- a-In–Ga–Zn–O with cation ratio In:Ga:Zn = 1:2:1, O atom (bonded to 1 In and 2 Ga; 2.64 Å from the defect) at an O vacancy holding two H (charge 0; as two H on metals; the missing O was bonded to 2 In, 1 Ga and 1 Zn; nearest metals Zn at 2.1 Å, In at 2.2 Å, Ga at 2.3 Å, In at 2.4 Å and In at 3.3 Å): r²SCAN (remark: such values missed their lab check; a learned potential made the glass) C_Q (e²qQ/h) of ¹⁷O 5.59 MHz, quadrupole asymmetry parameter η 0.64
- α-cristobalite SiO2(101) with 4.9 single silanols per nm², C atom (in CH4Al; bonded to 3 H and Al) of the adsorbed product of the step O-AlMe(OiPr)* → O-AlHMe* + Me2C=O (earlier: AlMe2(OiPr) monomer binds at O-H and loses Me as CH4), coverage 0.61 per nm²: r2SCAN ΔSCF on r2SCAN+rVV10 geometries (remark: not checked against measurements; the product may have lower forms) C 1s XPS chemical shift vs. gas-phase DMAI (its C bonded to 3 H and Al) -0.66 eV, initial-state part of the C 1s shift (relative to C bonded to 3 H and Al in gaseous AlMe2(OiPr)) -0.16 eV, final-state (screening) component of the C 1s core-level shift relative to C bonded to 3 H and one Al neighbour in gaseous dimethylaluminium isopropoxide -0.50 eV
- transition state of the gas-phase silylation MoH2(EtCp)2 + SiH4 → MoH(EtCp)2(SiH3) + H2, singlet-state reaction: ωB97X-D3(BJ) unsigned imaginary frequency νi 1008 cm⁻¹, H–Si bond length (additional bond between the reactants) 1.78 angstrom, Mayer bond order (MBO) of the additional H–Si bond linking the reactants 0.25, Hirshfeld partial charge summed over the first reactant's atoms 0.41 e
- the reaction SiHCl3* → SiHCl2* + Cl* on Si-terminated CoSi2(111) precovered with 5.4 Co per nm², 1.12 nm² cell: harmonic transition-state theory on RPBE//rev-vdW-DF2 (remark: it may split as it lands; the program warned about an electronic state; DFT didn't follow the whole path; the reactant is unbound in this method, so this means little) log10(k1/s⁻¹), forward step, T = 200 °C 10.0, log10(k1/s⁻¹), forward step, T = 300 °C 10.5, log10(k1/s⁻¹), forward step, T = 400 °C 10.8